Calculated properties

transition-state theory on r²SCAN+rVV10 predicts that the reaction O-H* + Mo(cht)(CO)3 → O-Mo(CO)3(cht·H)* (Mo(cht)(CO)3 = tricarbonyl(cycloheptatriene)molybdenum) on amorphous HfO₂ with 6.7 OH/nm² (lateral cell area 1.19 nm², under 10 Pa of gas) (remark: this method missed its lab check on sticking probabilities; a higher saddle may lie on the way; a lower path may exist; one patch of a glass that a learned potential made; the product can fall back, so it assumes a further step that takes 1 s; with estimated vibrations) has a log10(net TOF / s⁻¹) at 150 °C, without competing reactions of -8.2, a log10(net TOF / s⁻¹) at 250 °C, without competing reactions of -9.7, a log10(net TOF / s⁻¹) at 350 °C, without competing reactions of -10.8 and a log10(net TOF / s⁻¹) at 450 °C, without competing reactions of -11.5.
transition-state theory on ωB97M-V//r²SCAN+rVV10 gives the reaction OH* + Si(OH)(OtBu)3 → C12H27O4Si* + H2O (Si(OH)(OtBu)3 = tris(tert-butoxy)(hydroxy)silane) at a full inhibitor layer of (dimethylamino)trimethylsilane (bound by SiMe3(NMe2) + H* → SiC3H9* + C2H7N; 2.8 per nm²) on amorphous SiO₂ with 4.1 OH/nm² (lateral cell area 1.45 nm², under 10 Pa of gas) (remark: not checked against measurements; one patch of a glass that a learned potential made; the slab has a lower form; with estimated vibrations) a log10(net TOF / s⁻¹) at 150 °C, without competing reactions of -24.5, a log10(net TOF / s⁻¹) at 250 °C, without competing reactions of -20.4 and a log10(net TOF / s⁻¹) at 350 °C, without competing reactions of -17.6.
transition-state theory on HSE06-D3(BJ)//r²SCAN+rVV10 gives the reaction Ru(acac)3 → RuC15H21O6* (in which its C bonds to the surface's O; Ru(acac)3 = tris(acetylacetonato)ruthenium) on hydroxylated m-ZrO₂(1̄11) with 4.5 bridging OH/nm² (lateral cell area 1.33 nm², under 10 Pa of gas) (remark: r2SCAN+rVV10 missed its lab check on sticking probabilities; a lower, reacted state exists; crowded by its periodic images; the product can fall back, so it assumes a further step that takes 1 s) a log10(net TOF / s⁻¹) at 150 °C, without competing reactions of 2.3, a log10(net TOF / s⁻¹) at 250 °C, without competing reactions of -0.1, a log10(net TOF / s⁻¹) at 350 °C, without competing reactions of -3.0 and a log10(net TOF / s⁻¹) at 450 °C, without competing reactions of -5.1.
transition-state theory on optB88-vdW//r²SCAN+rVV10 predicts that the reaction [C6H5N]H* + Ta(NtBu)(NMe2)3 → [C6H5N]Ta(NtBu)(NMe2)2* + HNMe2 (Ta(NtBu)(NMe2)3 = (tert-butylimido)tris(dimethylamido)tantalum) at a full inhibitor layer of aniline (bound by aniline → C6H6N* + ½ H2; 2.6 per nm²) on Mo (110), bare (lateral cell area 1.54 nm², under 10 Pa of gas) (remark: not checked against measurements; with estimated vibrations) has a log10(net TOF / s⁻¹) at 150 °C, without competing reactions of -10.8, a log10(net TOF / s⁻¹) at 250 °C, without competing reactions of -10.0 and a log10(net TOF / s⁻¹) at 350 °C, without competing reactions of -9.4.
transition-state theory on r²SCAN+rVV10 gives the reaction Ru(PhEt)(Et-chd) → Ru(PhEt)* + Et-chd* (Ru(PhEt)(Et-chd) = (1-ethyl-1,4-cyclohexadiene)(ethylbenzene)ruthenium) at a full inhibitor layer of aniline (bound by aniline → C6H6N* + ½ H2; 5.4 per nm²) on Cu (111), bare (lateral cell area 1.48 nm², under 10 Pa of gas) (remark: not checked against measurements; a surface atom is drawn up, over an unknown barrier; from a constrained structure, not a true saddle; the final products' energy is unknown; with estimated vibrations) a log10(net TOF / s⁻¹) at 150 °C, without competing reactions of -38.9, a log10(net TOF / s⁻¹) at 250 °C, without competing reactions of -31.4 and a log10(net TOF / s⁻¹) at 350 °C, without competing reactions of -26.2.
transition-state theory on rev-vdW-DF2//r²SCAN+rVV10 predicts that the reaction Ru(tmm)(CO)3 → Ru(tmm)(CO)2* + CO* (Ru(tmm)(CO)3 = tricarbonyl(trimethylenemethane)ruthenium) on bare TiC(100) (1.21 nm² cell, gas at 10 Pa) (remark: this method missed its lab check on sticking probabilities; a lower, reacted state exists; the product can fall back, so it assumes a further step that takes 1 s) has a log10(net TOF / s⁻¹) at 150 °C, without competing reactions of -5.0, a log10(net TOF / s⁻¹) at 250 °C, without competing reactions of -6.8, a log10(net TOF / s⁻¹) at 350 °C, without competing reactions of -8.4 and a log10(net TOF / s⁻¹) at 450 °C, without competing reactions of -9.5.
transition-state theory on optB88-vdW//r²SCAN+rVV10 gives the reaction HfCpCl3 → Hf(C5H5)Cl2* + Cl* (HfCpCl3 = trichloro(cyclopentadienyl)hafnium) at a full inhibitor layer of aniline (bound by aniline → C6H6N* + ½ H2; 2.7 per nm²) on bare W(110) (1.48 nm² cell, gas at 10 Pa) (remark: not checked against measurements; from a constrained structure, not a true saddle; the product can fall back, so it assumes a further step that takes 1 s; the top may be a constrained point on the way into the layer; with estimated vibrations) a log10(net TOF / s⁻¹) at 150 °C, without competing reactions of -7.0, a log10(net TOF / s⁻¹) at 250 °C, without competing reactions of -8.5 and a log10(net TOF / s⁻¹) at 350 °C, without competing reactions of -9.5.
transition-state theory on optB88-vdW//r²SCAN+rVV10 gives the reaction Mo(cht)(CO)3 → Mo(cht)(CO)2* + CO* (Mo(cht)(CO)3 = tricarbonyl(cycloheptatriene)molybdenum) at a full inhibitor layer of aniline (bound by aniline → C6H6N* + ½ H2; 4.5 per nm²) on clean TiN(100) (lateral cell area 1.78 nm², under 10 Pa of gas) (remark: not checked against measurements; from a constrained structure, not a true saddle; the final products' energy is unknown; the inhibitors move aside, over an unknown barrier; with estimated vibrations) a log10(net TOF / s⁻¹) at 150 °C, without competing reactions of -53.0, a log10(net TOF / s⁻¹) at 250 °C, without competing reactions of -43.5 and a log10(net TOF / s⁻¹) at 350 °C, without competing reactions of -37.0.
transition-state theory on optB88-vdW//r²SCAN+rVV10 gives the reaction RuO4 → RuO4* (between the inhibitors) at a full inhibitor layer of 1-octanethiol (bound by OctSH → C8H17S* + ½ H2; 5.7 per nm²) on bare Ru(0001) (1.57 nm² cell, gas at 10 Pa) (remark: not checked against measurements; from a constrained structure, not a true saddle; the adsorbed precursor is ionized, so this holds only at about one per cell; the inhibitors move aside, over an unknown barrier; the top may be a constrained point on the way into the layer; with estimated vibrations) a log10(net TOF / s⁻¹) at 150 °C, without competing reactions of -2.4, a log10(net TOF / s⁻¹) at 250 °C, without competing reactions of -1.8 and a log10(net TOF / s⁻¹) at 350 °C, without competing reactions of -1.4.
transition-state theory on rev-vdW-DF2//r²SCAN+rVV10 predicts that the reaction Hf(NMe2)4 → C8H23HfN4* + H* (by C-H scission; Hf(NMe2)4 = tetrakis(dimethylamido)hafnium) at a full inhibitor layer of butanethiol (bound by BuSH → C4H9S* + H*; 5.1 per nm²) on bare C54-TiSi₂(001) slab (lateral cell area 1.57 nm², under 10 Pa of gas) (remark: not checked against measurements; a higher saddle may lie on the way; a product has no bond to the surface, and might desorb; an unconfirmed saddle; assumes that the H is carried off; the slab has a lower form; with estimated vibrations) has a log10(net TOF / s⁻¹) at 150 °C, without competing reactions of -41.0, a log10(net TOF / s⁻¹) at 250 °C, without competing reactions of -34.6 and a log10(net TOF / s⁻¹) at 350 °C, without competing reactions of -30.2.
transition-state theory on HSE06-D3(BJ)//r²SCAN+rVV10 gives the reaction O-H* + MoCl5 → O-MoCl4* + HCl at a full inhibitor layer of FC6H4NH2 (bound by FC6H4NH2 + OH* → C6H5NF* + H2O; 3.6 per nm²) on amorphous Al₂O₃ with 7.2 OH/nm² (lateral cell area 1.11 nm², under 10 Pa of gas) (remark: not checked against measurements; from a constrained structure, not a true saddle; one patch of a glass that a learned potential made; the adsorbed precursor is ionized, so this holds only at about one per cell; the slab has a lower form; with estimated vibrations) a log10(net TOF / s⁻¹) at 250 °C, without competing reactions of -10.6, a log10(net TOF / s⁻¹) at 400 °C, without competing reactions of -8.7 and a log10(net TOF / s⁻¹) at 550 °C, without competing reactions of -7.5.
transition-state theory on r²SCAN+rVV10 gives the reaction MoO2Cl2 → MoO2Cl* + Cl* at a full inhibitor layer of aniline (bound by aniline → C6H6N* + ½ H2; 3.0 per nm²), less one molecule per cell, on Rh (111), bare (lateral cell area 0.99 nm², under 10 Pa of gas) (remark: not checked against measurements; r2SCAN+rVV10's magnetism here may be an artefact; the product can fall back, so it assumes a further step that takes 1 s; with estimated vibrations) a log10(net TOF / s⁻¹) at 250 °C, without competing reactions of -8.7, a log10(net TOF / s⁻¹) at 400 °C, without competing reactions of -6.7 and a log10(net TOF / s⁻¹) at 550 °C, without competing reactions of -5.5.
transition-state theory on optB88-vdW//r²SCAN+rVV10 predicts that the reaction C6H9* + H2 → hexyne + H* at a full inhibitor layer of 3-hexyne (bound by hexyne → C6H9* + ½ H2; 3.4 per nm²) on Co (0001), bare (lateral cell area 1.47 nm², under 10 Pa of gas) (remark: r2SCAN+rVV10 missed its lab check on layers' densities and losses; a higher saddle may lie on the way; a lower path may exist; the loss may only thin the layer) has a log10(net TOF / s⁻¹) at 150 °C, without competing reactions of -3.3, a log10(net TOF / s⁻¹) at 250 °C, without competing reactions of -0.9, a log10(net TOF / s⁻¹) at 350 °C, without competing reactions of 0.7 and a log10(net TOF / s⁻¹) at 450 °C, without competing reactions of 1.8.
transition-state theory on HSE06-D3(BJ)//r²SCAN+rVV10 predicts that the reaction Ru(cymene)(chd·H)* + H2 → Ru(chd·H)(H2)* + cymene (with the co-reactant's H-H bond parted) on amorphous Ta₂O₅ with 4.7 OH/nm² after O-H* + Ru(cymene)(chd) → O-Ru(cymene)(chd·H)* (lateral cell area 1.27 nm², under 10 Pa of gas) (remark: not checked against measurements; a lower path may exist; an approximate top, which may be no true saddle; an unconfirmed saddle; one patch of a glass that a learned potential made; the slab has a lower form; with estimated vibrations) has a log10(net TOF / s⁻¹) at 150 °C, without competing reactions of -9.8, a log10(net TOF / s⁻¹) at 250 °C, without competing reactions of -7.3, a log10(net TOF / s⁻¹) at 350 °C, without competing reactions of -5.6 and a log10(net TOF / s⁻¹) at 450 °C, without competing reactions of -4.3.
transition-state theory on HSE06-D3(BJ)//r²SCAN+rVV10 predicts that the reaction Ru(PhEt)* + H2 → RuH(PhEt·H)* on amorphous Si3N4 with 4.3 NH2 and 4.3 NH per nm², carrying the product of Ru(PhEt)(Et-chd) → Ru(PhEt)* + Et-chd (lateral cell area 1.16 nm², under 10 Pa of gas) (remark: not checked against measurements; a lower path may exist; a spin crossing wasn't calculated; includes a rearrangement of the surface; its edge-sharing tetrahedra may be unusually reactive; one patch of a glass that a learned potential made; the path runs on past a lower product; the precursor's own reaction is doubtful; the product can fall back, so it assumes a further step that takes 1 s; the reference surface relaxed to a lower form; the slab has a lower form; the surface rearranged as it relaxed) has a log10(net TOF / s⁻¹) at 150 °C, without competing reactions of -8.0, a log10(net TOF / s⁻¹) at 250 °C, without competing reactions of -6.3, a log10(net TOF / s⁻¹) at 350 °C, without competing reactions of -5.3 and a log10(net TOF / s⁻¹) at 450 °C, without competing reactions of -4.8.
transition-state theory on r²SCAN+rVV10 gives the reaction Si-H* + MoCl5 → Si-Cl* + MoHCl4 on Si(100)-2×1 fully covered by H–Si–Si–NH₂ dimers with the same orientation along the row (lateral cell area 1.18 nm², under 10 Pa of gas) (remark: this method missed its lab check on sticking probabilities; includes a rearrangement of the surface; the adsorbed molecule has a nearly broken bond; with estimated vibrations) a log10(net TOF / s⁻¹) at 150 °C, without competing reactions of -6.5, a log10(net TOF / s⁻¹) at 250 °C, without competing reactions of -3.0, a log10(net TOF / s⁻¹) at 350 °C, without competing reactions of -0.7 and a log10(net TOF / s⁻¹) at 450 °C, without competing reactions of 1.0.
transition-state theory on r²SCAN+rVV10 predicts that the reaction MoO2Cl2 → MoO2Cl* + Cl* at a full inhibitor layer of aniline (bound by aniline + OH* → C6H6N* + H2O; 3.3 per nm²), less one molecule per cell, on hydroxylated hexagonal La2O3(0001), with 10.0 OH per nm² (1.20 nm² cell, gas at 10 Pa) (remark: not checked against measurements; from a constrained structure, not a true saddle; the product can fall back, so it assumes a further step that takes 1 s; the slab has a lower form; the surface has many forms, and lower ones may exist; with estimated vibrations) has a log10(net TOF / s⁻¹) at 250 °C, without competing reactions of -1.0, a log10(net TOF / s⁻¹) at 400 °C, without competing reactions of -3.4 and a log10(net TOF / s⁻¹) at 550 °C, without competing reactions of -5.4.